Computed values

At the r2SCAN level, iridium dioxide (IrO2) [P42/mnm, no. 136] (rutile-type structure, in shear on (001) along [010], other stresses relaxed) (remark: run without spin, though a magnetic state lies lower at the highest stress) shows a length of the most stretched Ir–O bond at 0% shear strain of 1.994 angstrom, a length of the most stretched Ir–O bond at 1.4% shear strain of 1.997 angstrom, a length of the most stretched Ir–O bond at 3.5% shear strain of 2.002 angstrom, a length of the most stretched Ir–O bond at 7% shear strain of 2.012 angstrom, a length of the most stretched Ir–O bond at 10.5% shear strain of 2.021 angstrom and a length of the most stretched Ir–O bond at 14% shear strain of 2.032 angstrom.